crystal; symmetry; method; remark; calculated band gap [eV]
AsCdGaS; R3m; DFT-HSE06; -; 1.46
MgSe4SnTl2; I-42m; DFT-HSE06; -; 1.07
MoHg8As7P8; P1; r²SCAN+rVV10; -; 0.26
CdCu2S2Se2Si; C2; DFT-HSE06; -; 1.88
BaIn2Te2S2; Cccm; r²SCAN+rVV10; -; 2.01
Fe3Ge2Zr; Pnma; DFT-r2SCAN; -; 0.00
AgP2; P21/c; DFT-r2SCAN; -; 0.82
Cs24Pr7LuSb16O48; P-3m1; DFT-HSE06; 4f levels left out; 3.93